Computed values

Compound & Symmetry & Case & Method & Remark & Result & experiment \\
\hline
Zr3HfO8 & Pmm2 & +2% uniaxial strain along [001] & PBEsol & doubtful & hole effective mass m$_{h}$* harmonically averaged over directions 1.220 m_0 & - \\
K2CaC2O6 & R-3m & +1.5% biaxial strain in the (0001) plane & MACE-MPA-0 (machine-learned potential) & - & strain energy 2.584 meV per atom; mean biaxial stress (tension positive) 1.859 GPa & - \\
C$_{2}$Nb$_{2}$Sr & P2/m, monoclinic & (010) biaxial strain, ε = -2% & r2SCAN & - & cell volume per atom 17.1 A^3/atom & - \\
AlP & P63mc & on the lattice of AlAs & PBE & - & calculated smallest valence-to-conduction band gap at the same k-point 2.124 eV & unstrained AlP (F-43m): smallest direct gap = 3.6 eV (298 K, at zone centre) \\